First-principles data

With HSE06 hybrid DFT, we obtain for Al replacing Hf adjacent to Al replacing Hf in monoclinic hafnium oxide (charge -1, spin 1/2, about C1 symmetry, nucleus: Hf with 7 O at 2.02 to 2.32 Å, 2.18 Å from the atom with the most spin) (remark: this charge is never the stable one; the isotropic part lacks core polarization) a ¹⁷⁷Hf principal hyperfine coupling constant (smallest in magnitude) of 1.14 MHz, a hafnium-177 hyperfine interaction tensor eigenvalue with the middle absolute value of -2.70 MHz and a principal component of A(¹⁷⁷Hf) with the largest absolute value of -3.30 MHz.